[DFT (r2SCAN)] substitutional W on the Al site at the Σ3 (112)[1-10] symmetric tilt grain boundary of CsCl-type RhAl, one segregated atom for every 0.87 nm² of boundary (remark: not checked against measurements): segregation energy from a substitutional site in bulk RhAl (negative if bound) (most stable site) = -0.91 eV